Task: estimate the r²SCAN molecular dynamics result for the recoil ejection of HfCl3 from the surface of initially bare amorphous HfO2, then modified (O replaced by 2 Cl: 7.5 per nm²) (kick along the outward normal to the group HfCl3 as a whole, which has 3 Hf-Cl bonds to the surface and whose Hf lies 1.39 Å below the highest atom, 1.19 nm² cell at 0 K, one trajectory after a recoil of 4.456 eV, the departing fragment being the kicked atoms with any ligands that hung on them, less any that have broken away) (remark: a learned potential made the glass).
Answer: KE_⊥ of the departing fragment at 266.04 fs 1.49 eV, KE_⊥ of the departing fragment at 317.03 fs 1.18 eV, KE_⊥ of the departing fragment at 377.03 fs 1.16 eV, KE_⊥ of the departing fragment at 437.03 fs 0.90 eV, KE_⊥ of the departing fragment at 497.03 fs 0.91 eV and KE_⊥ of the departing fragment at 560.03 fs 1.02 eV